| formula | symmetry | system | theory | remark | result |
|---|---|---|---|---|---|
| BaI2 | P-62m | - | r2SCAN+rVV10 and r2SCAN | signs depend on the cell's orientation | piezoelectric strain coefficient (d11) -22.0 pC/N |
| Hf1 Na2 O7 Si2 | P-1, #2 | - | r²SCAN | without LO-TO splitting | highest zone-center phonon frequency 1100 cm⁻¹ |
| H2 K1 O3 P1 S1 | Cm, #8 | at 300 K | r²SCAN | - | lattice thermal conductivity 1.4 W/(m K); isotopically pure lattice thermal conductivity 1.4 W/(m K); lattice thermal conductivity in 100 nm grains 1.2 W/(m K); lattice thermal diffusivity 0.80 mm²/s; isochoric heat capacity 1.70 MJ/(m³ K); heat capacity weighted anharmonic linewidth percent of frequency 5.1 |
| Cu1 Mg1 Se4 Zn2 | I-42m, #121 | - | r²SCAN | - | mean on site force constant (Cu) 85 N/m; mean on site force constant (Mg) 92 N/m; mean on site force constant (Zn) 91 N/m; mean on site force constant (Se) 122 N/m |
| NpBr3 | P63/m | - | r2SCAN+rVV10 | without LO-TO splitting | highest zone-center phonon frequency 166 cm⁻¹ |
| Ge2 Mo1 O6 | C2/c, #15 | - | r2SCAN+U | has imaginary modes | most imaginary phonon frequency -58 cm-1; highest phonon frequency 1001 cm-1; highest longitudinal phonon frequency at gamma 1001 cm-1 |
| arsenic triiodide (AsI3) | R-3, #148 | at 300 K | r2SCAN+rVV10 | - | lattice thermal conductivity (a) 0.72 W/(m K); lattice thermal conductivity (b) 0.72 W/(m K); lattice thermal conductivity (c) 0.34 W/(m K) |
| Ba1 La2 O4 | Cmcm, #63 | holes | HSE06+SOC | - | Seebeck coefficient at 300 K (doping 1e+18 per cm³) 727 μV/K; Seebeck coefficient at 300 K (doping 1e+19 per cm³) 529 μV/K; Seebeck coefficient at 300 K (doping 1e+20 per cm³) 332 μV/K; Seebeck coefficient at 300 K (doping 1e+21 per cm³) 145 μV/K |
| O6 Rh1 Sr2 Ta1 | I4/m, #87 | - | r2SCAN+SOC | The undoped crystal's own electrons and holes change the coefficient by 10 μV/K or more up to 10¹⁸ per cm³ at 900 K, and the second set's often at heavier doping and lower temperature too. Those values hang on the gap, and on giving electrons and holes the same relaxation time. r2SCAN usually makes a gap too narrow. HSE06 gives these bands a gap of 2.99 eV | undoped Seebeck coefficient (a, 900 K) -730 μV/K; undoped Seebeck coefficient (c, 900 K) -160 μV/K |
| Ba7 Br2 Cl12 | P-6, #174 | - | r2SCAN+rVV10 | - | isochoric specific heat at 298 K 0.327 J/(g K) |
| Bi2 S4 Sn3 Te2 | R-3m, #166 | - | r2SCAN+SOC | The undoped crystal's own electrons and holes change the coefficient by 10 μV/K or more up to 10¹⁹ per cm³ at 300 K, up to 10²⁰ at 600 K and up to 10²⁰ at 900 K, and the second set's often at heavier doping and lower temperature too. Those values hang on the gap, and on giving electrons and holes the same relaxation time. r2SCAN usually makes a gap too narrow. HSE06 gives these bands a gap of 0.12 eV | undoped Seebeck coefficient with scattering by density of states (300 K) -84 μV/K; undoped Seebeck coefficient with scattering by density of states (600 K) -73 μV/K; undoped Seebeck coefficient with scattering by density of states (900 K) -52 μV/K |
| Nd4MgIr | F-43m | - | r²SCAN | - | root mean square Fermi speed 0.20 ×10⁶ m/s; coupling weighted logarithmic mean phonon energy 8.1 meV; coupling weighted root mean square phonon energy 10 meV; lambda times mean square phonon energy 54 meV²; phonon energy below which half of lambda lies 8.0 meV; highest phonon energy 31 meV |